Calculated properties

| Compound | Symmetry | Case | Method | Electronic density of states near the Fermi level (within about 0.4 eV) [states/eV per atom] |
|---|---|---|---|---|
| Mo4VSi10 | I4/mmm | at a pressure of 7.5 GPa | LDA | 0.199 |